DFT results

wolframite-type indium orthovanadate in P2/c, no. 13, Cu atom occupying a vanadium lattice site, 1 of 4 replaced; PBE0; computed gap between filled and empty levels 2.210 eV
niobium(II) sulfide in P-3m1, no. 164, Ag atom occupying a Nb lattice site, 1 of 18 replaced; r²SCAN+SOC; density of states within about 0.4 eV of the Fermi level 0.542 states/eV per atom
LiInF3, slab cut parallel to the (001) plane, thickness t ≈ 13 Å (ordered-cell indices), Tl substitution at the outermost In sites; TASK; density of states within about 0.2 eV of the Fermi level 0.232 states/eV per atom
In5As2Sb3 in C2/m, no. 12, neutral Sb-on-In antisite (site 3 of 3), 30 atoms per supercell; HSE06; density of states within about 0.4 eV of the Fermi level 0.416 states/eV per atom
Pb4CdS5 in Immm, no. 71, (100)-oriented surface, 8.2 Å thick film; PBEsol (remark: doubtful: the cells may differ in a second way, such as a distortion that only some of them made, so their differences needn't come from the stated change); electron affinity 3.50 eV
Sc6Au5Ga in Cmmm, no. 65, (010)-oriented surface, 21.4 Å thick film; HSE06 (remark: doubtful: it includes the strain energy of another functional's geometry); surface energy 1.20 J/m2
6H-ZnS in P63mc, Rh substituting for Zn (site 2 of 3), 1 in 18; PBEsol; net spin moment of the cell 2.999 μB; largest spin moment on one atom 1.572 μB
Sr10Si10O in C2/m, no. 12, Ba atom occupying a Sr lattice site (14-fold site), 1 of 20 replaced; HSE06; density of states within about 0.4 eV of the Fermi level 0.237 states/eV per atom
SnGeSSe3 in P-1, Te substituting for Se (site 1 of 3), 1 in 12; OFR2 (remark: doubtful: it includes the strain energy of another functional's geometry); substitution energy 0.35 eV
KLiZnO2 in C2/m, no. 12, Cd atom occupying a Zn lattice site, 1 of 6 replaced; PBEsol; substitution energy 1.19 eV
RuCo2Ni2Al5 in Amm2, no. 38, (010)-oriented surface, 6.0 Å thick film; r2SCAN (remark: doubtful); work function 4.82 eV
Ni2B2ClF9 in P1, no. 1, near configuration; r2SCAN (remark: not the ground state); net spin moment of the cell 8 μB; largest spin moment on one atom 1.777 μB; interaction energy of the pair (negative for attraction) 0.813 eV
TaWS3Te in Cm, no. 8, two-dimensional crystal, 1L nanosheet; LDA (remark: doubtful); work function 5.82 eV
MgSO4 in I-4, (100) surface, 10.4 Å film; HSEsol; computed smallest direct gap 6.671 eV
La5Ag4Al in P4/mmm, no. 123, Tl atom occupying an Al lattice site, 1 of 4 replaced; r2SCAN; density of states within about 0.4 eV of the Fermi level 0.944 states/eV per atom
Ti6VSb2 in P-62m, no. 189, neutral Sb-on-Ti antisite (13-fold site), 27-atom simulation cell, with respect to the elemental phases; HSE06 (remark: doubtful: it includes the strain energy of another functional's geometry); formation energy 1.39 eV
SrMg2PtIn in I4mm, no. 107, (100)-oriented surface, 6.6 Å thick film; LDA (remark: doubtful: it includes the strain energy of another functional's geometry); surface energy 1.04 J/m2
YbRu2Ge2 in I4/mmm, no. 139, (100)-oriented surface, 4.2 Å thick film; PBEsol; surface energy 1.88 J/m2
InAl3P2As2 in R3m, no. 160, (11-20)-oriented surface, 10.0 Å thick film; HSE06; ionization energy 5.85 eV
La2NiS in Cmcm, (001) surface, 8.2 Å film; PBEsol; surface energy 1.12 J/m2
Sr2TaNbO6 in Fm-3m, no. 225; mBEEF; volume 13.2 Å³/atom
ThSi2-type yttrium disilicide in I41/amd, no. 141, Ti atom occupying an Y lattice site, 1 of 10 replaced; HSE12s; density of states within about 0.4 eV of the Fermi level 0.368 states/eV per atom
Zr6RuIn in R-3, (10-10) surface, 9.3 Å film; r2SCAN; density of states within about 0.2 eV of the Fermi level 1.044 states/eV per atom
Ni5AlSe2 in I4/mmm, no. 139, two-dimensional crystal, 3-layer; r²SCAN+rVV10 (remark: doubtful); cleavage energy 0.41 J/m2